CaAu2Sn2 (C2/m)
functional: r2SCAN+D3(BJ)
volume: 24.0 Å³ per atom

Ce2IrPtSi2 (Imm2), 1 + 1 superlattice
functional: DFT-r2SCAN
volume: 20.5 Å³ per atom